FeCa2Si2 (C2/m, #12)
functional: r2SCAN meta-GGA
mean atomic volume: 20.6 Å³ per atom

CaYAu2 (P4/mmm)
functional: r2SCAN meta-GGA
mean atomic volume: 23.4 Å³ per atom

SnPd2Sr2 (C2/c, #15)
functional: r2SCAN meta-GGA
mean atomic volume: 25.6 Å³ per atom

Y3Mg3Cu2Zn (P-62m)
functional: r2SCAN meta-GGA
mean atomic volume: 21.8 Å³ per atom

ZrAgRbBr6 (P-31c, #163)
functional: r2SCAN+rVV10
mean atomic volume: 35.1 Å³ per atom

Al5PdCo2Ti2 (P4/mbm, #127)
functional: r2SCAN meta-GGA
mean atomic volume: 14.2 Å³ per atom

PdIrY2 (P4/mmm, #123)
functional: r2SCAN meta-GGA
mean atomic volume: 20.6 Å³ per atom

Sr3P2S8 (P-3m1, #164)
functional: r2SCAN meta-GGA
mean atomic volume: 23.9 Å³ per atom

IrLa3Ca (P2_1, #4)
functional: r2SCAN meta-GGA
mean atomic volume: 34.9 Å³ per atom

La4SbAs2S (Imma, #74)
functional: r2SCAN+rVV10
mean atomic volume: 29.8 Å³ per atom

Ta2CrO5N (P2_1, #4)
functional: r2SCAN+U
mean atomic volume: 11.2 Å³ per atom

HfIn2O5 (Pnma, #62)
functional: r2SCAN meta-GGA
mean atomic volume: 12.8 Å³ per atom